Formula & Symmetry & Case & Method & Result \\
\hline
AgNCO & P2$_{1}$/m & - & HSE06+D3(BJ) & computed largest energy gap near the Fermi level 3.333 eV; computed ε(lowest unoccupied) − ε(highest occupied) 3.333 eV \\
CdNaRbO$_{2}$ & C2/c & (001) slab, 7.2 Å thick & DFT-HSE06 & computed smallest direct gap 2.544 eV \\